Calculated properties

Compound; Case; Theory; Remark; Integrated IR absorption intensity per cell, summed over both in-plane polarisations [km/mol]
SiO2 (amorphous, surface OH: 4.1 nm⁻²); "band of the antisymmetric C-H stretch of CH3 bonded to N (the lower in wavenumber of 2 such; 2 modes per cell) at the reacting site before the step O-H* + (O)2Hf(C5H5)(NMe2)* → (O)3Hf(C5H5)* + HNMe2 (earlier: HfCp(NMe2)3 binds at O-H and loses NMe2 as HNMe2, then the grafted group loses NMe2 as HNMe2 to another O-H), A_cell = 1.5 nm²"; GGA-PBEsol; "not checked against measurements; one small patch, and a learned potential made the glass; rough, from few k-points"; 4.8